Calculated properties

crystal, space group, system, method, remark, result
chalcopyrite MgSiAs₂, I4̄2d, "Fe dopant on a Si site (Fe_Si), 1 in 8", r²SCAN, -, "lattice constant a 5.888 Å; c lattice constant 10.85 Å; doped-site bond distance d_avg, averaged over the 4 nearest neighbours 2.386 Å; relative change in volume per atom 0.460 %"
Na₃LiPtO₄, Cm, -, r²SCAN+rVV10, -, formation enthalpy -1.34 eV per atom
ordered Sn₀.₄₃₇₅Ge₀.₅₆₂₅, P1, "neutral Ge-on-Sn antisite (Ge_Sn) (site 4 of 7), 32-atom cell, Sn-rich", GGA-PBEsol, -, formation energy -0.16 eV
Sc₂InS(112̄0) surface, R3̄m, 3.5 Å film, GGA-PBEsol, -, vacuum work function 3.46 eV
Cd₃ZnTe₂Se₂, C2, -, PET-OMat-S (machine-learned potential), -, "Voigt–Reuss–Hill shear modulus 16.53 GPa; VRH Young's modulus 43.70 GPa; max. Γ phonon freq. (computed cell) 185.5 1/cm; energy of mixing ΔE_mix (reference states: Cd₃ZnTe₄ and Cd₃ZnSe₄, both in space group I4̄2m) 7.755 meV per atom; Poisson's ratio ν_H in the Hill approximation 0.322; longitudinal wave speed c_L in a polycrystal 3.407 km/s"
Ta₇VCr₂Rh₂, Cm, -, r²SCAN, -, average distance from V to its 8 nearest neighbors 2.732 Å; average distance from Ta to its 8 nearest neighbors 2.764 Å
Zn₈Se₄TeS₃, R3m, -, r²SCAN, -, m_e* 0.16 m0
Mn₂CoAl(110) surface, P4mm, 8.0 Å film, r²SCAN, -, electronic density of states near the Fermi level (within about 0.2 eV) 0.498 states/eV per atom; spin polarization near the Fermi level -31.04 %; maximum local spin moment 4.007 Bohr magnetons
Ga4BAs3Sb2, R3m, "(11-20) surface, 6.0 Å film", GGA-PBEsol, -, EA 4.81 eV
PdSbF6, Fm-3m, "(001) surface, 8.3 Å film", WC, doubtful: this method may have relaxed the cell to another structure than the given one, electronic density of states near the Fermi level (within about 0.2 eV) 0.518 states/eV per atom
Sc6CuAuAl4, I4/mmm, -, HSE06, -, theoretical bandgap energy 0.00 eV
Rb₂FeI₄, P2₁, "neutral Rb monovacancy (V_Rb) (7-fold site), 28-atom cell, from the pure elements", GGA-PBEsol, -, formation energy 2.41 eV